When NaSrFe2O6 (P4/mmm) is calculated with r2SCAN meta-GGA, the crystallographic density Dx is 4.96 g/cm³, the cohesion energy is 4.74 eV atom⁻¹ and the density of states at the Fermi level is 0.261 per eV per atom.